{"compound": "oxidation of the Ge–Si bond in Ge(OSiH₃)₂(SiH₃)-SiH₃ (a cluster model of SiGe beneath its native oxide) by HO₂⁻ in aqueous solution", "system": "3 additional explicit water molecules, 1 M etchant, stepwise oxidation", "method": "r2SCAN-D4/SMD//B3LYP-D4", "remark": "this method missed its lab check; ωB97M-V's barriers for Ge and SiGe are far above those from measured etch rates", "activation free energy at 25 °C (largest rise from the reactants or any earlier minimum) [kJ mol⁻¹]": 19.5, "log10 k (Eyring, per bond, k in s⁻¹, 25 °C, 1 M etchant)": 9.4}
{"compound": "Ga-O bond-breaking step in the aqueous HF etching of In, Ga, Zn or Sn oxide (e.g. IGZO or ITO, modeled by the Ga(OH)₂(H₂O)-OSn(OH)₃ cluster)", "system": "3 added explicit waters, c(etchant) = 1 mol/L, via initial addition of the new group to the metal", "method": "ωB97M-V/C-PCM//B3LYP-D4", "remark": "this method missed its lab check; the metal has fewer neighbors than in many solids, so may react far more easily than its film; the metal may hold too few waters; ωB97M-V's barriers on metals are below measured ones; forms with a further bridge, which can be much lower, were left out", "activation free energy at 25 °C (largest rise from the reactants or any earlier minimum) [kJ mol⁻¹]": 42.6, "log10 k (Eyring, per bond, k in s⁻¹, 25 °C, 1 M etchant)": 5.3}
{"compound": "wet-etch step in which HF in water breaks the Si-Ge bond of the SiGe cluster model SiH(GeH₃)(OH)-GeH₃", "system": "3 extra explicit H2O, [etchant] = 1 M, associative pathway", "method": "ωB97M-V/C-PCM//B3LYP-D4", "remark": "this method missed its lab check; ωB97M-V's barriers for Ge and SiGe are far above those from measured etch rates", "activation free energy at 25 °C (largest rise from the reactants or any earlier minimum) [kJ mol⁻¹]": 79.8, "log10 k (Eyring, per bond, k in s⁻¹, 25 °C, 1 M etchant)": -1.2}
{"compound": "the aqueous cleavage of the Si-O bond of Si(OH)3-OSiF3 (a cluster model of SiO2) by acid hydrolysis with H3O⁺", "system": "3 further explicit waters, etchant at 1 mol/L, associative path", "method": "ωB97M-V/SMD//B3LYP-D4", "remark": "this method missed its lab check; probably too high, as the hydronium must stay beside the bond", "activation free energy at 25 °C (largest rise from the reactants or any earlier minimum) [kJ mol⁻¹]": 80.1, "log10 k (Eyring, per bond, k in s⁻¹, 25 °C, 1 M etchant)": -1.2, "log k2 (Eyring, per bond, k2 in M⁻¹ s⁻¹, 25 °C, infinite dilution)": -1.2}
{"compound": "aqueous Si(GeH₃)(OH)₂-GeH₃ + OH⁻ reaction (Si–Ge cleavage, SiGe cluster model)", "system": "3 extra explicit H2O, [etchant] = 1 M, associative pathway", "method": "r2SCAN-D4/SMD//B3LYP-D4", "remark": "this method missed its lab check; ωB97M-V's barriers for Ge and SiGe are far above those from measured etch rates", "activation free energy at 25 °C (largest rise from the reactants or any earlier minimum) [kJ mol⁻¹]": 52.0, "log10 k (Eyring, per bond, k in s⁻¹, 25 °C, 1 M etchant)": 3.7}
{"compound": "the aqueous cleavage of the Ge-O bond of GeH2(GeH3)-OH (a cluster model of germanium) by F⁻", "system": "3 further explicit waters, etchant at 1 mol/L, associative path", "method": "ωB97M-V/C-PCM//B3LYP-D4", "remark": "this method missed its lab check; rough, as its top isn't a saddle", "activation free energy at 25 °C (largest rise from the reactants or any earlier minimum) [kJ mol⁻¹]": 83.6, "log10 k (Eyring, per bond, k in s⁻¹, 25 °C, 1 M etchant)": -1.8}
{"compound": "H₃O⁺-mediated Si–N hydrolysis in the SiN_x cluster model Si(NH₂)₃-NH₂ in aqueous acid", "system": "extra explicit waters: 3, etchant: 1 M, mechanism: associative, path: alternative to the lowest found", "method": "ωB97M-V/SMD//B3LYP-D4", "remark": "this method missed its lab check; ωB97M-V's Si-N barriers are far below those from measured etch rates", "activation free energy at 25 °C (largest rise from the reactants or any earlier minimum) [kJ mol⁻¹]": 38.9}
{"compound": "the aqueous cleavage of the Ge-Ge bond of GeH2(GeH3)-GeH3 (a cluster model of germanium) by water (helped by NH3)", "system": "3 further explicit waters, etchant at 1 mol/L, direct path with no adduct", "method": "ωB97M-V/SMD//B3LYP-D4", "remark": "this method missed its lab check; ωB97M-V's barriers for Ge and SiGe are far above those from measured etch rates", "activation free energy at 25 °C (largest rise from the reactants or any earlier minimum) [kJ mol⁻¹]": 145.1, "log10 k (Eyring, per bond, k in s⁻¹, 25 °C, 1 M etchant)": -12.6, "log k2 (Eyring, per bond, k2 in M⁻¹ s⁻¹, 25 °C, infinite dilution)": -12.6}
{"compound": "aqueous oxidation of the Si-H bond of Si(OSiH3)3-H (a cluster model of silicon's native oxide) by H2O2 with H3O⁺", "system": "3 further explicit waters, etchant at 1 mol/L, its parts already together, an alternative to the lowest path found, one-step oxidation", "method": "r2SCAN-D4/SMD//B3LYP-D4", "remark": "this method missed its lab check", "activation free energy at 25 °C (largest rise from the reactants or any earlier minimum) [kJ mol⁻¹]": 88.0}
{"compound": "Si–N bond cleavage in SiH(NH₂)₂–NHSiH₃ (cluster model of H-rich nitride or polysilazane) by HF with H₃O⁺ in aqueous solution", "system": "with 3 extra water molecules treated explicitly, 1 mol L⁻¹ preassembled etchant, via an associative pathway", "method": "ωB97M-V/C-PCM//B3LYP-D4", "remark": "this method missed its lab check; probably overstates the barrier, as another protonated group would leave first; ωB97M-V's Si-N barriers are far below those from measured etch rates", "activation free energy at 25 °C (largest rise from the reactants or any earlier minimum) [kJ mol⁻¹]": 33.5, "lg(k/s⁻¹) per bond from Eyring theory at 25 °C and c(preassociated etchant) = 1 mol/L": 6.9}
{"compound": "the aqueous cleavage of the Ge-Si bond of Ge(SiH3)2F-SiH3 (a cluster model of SiGe) by HF", "system": "3 further explicit waters, etchant at 1 mol/L, associative path", "method": "PBE0-D3(BJ)/SMD//B3LYP-D4", "remark": "this method missed its lab check; ωB97M-V's barriers for Ge and SiGe are far above those from measured etch rates", "activation free energy at 25 °C (largest rise from the reactants or any earlier minimum) [kJ mol⁻¹]": 157.3, "log10 k (Eyring, per bond, k in s⁻¹, 25 °C, 1 M etchant)": -14.8}
{"compound": "the aqueous cleavage of the Si-O bond of SiF3-OSiH3 (a cluster model of SiO2) by water", "system": "3 further explicit waters, in pure water, associative path", "method": "LC-ωPBE-D3(BJ)/SMD//B3LYP-D4", "remark": "this method missed its lab check", "activation free energy at 25 °C (largest rise from the reactants or any earlier minimum) [kJ mol⁻¹]": 32.1, "base-10 logarithm of the per-bond Eyring rate (s⁻¹) in neat water at 25 °C": 7.2}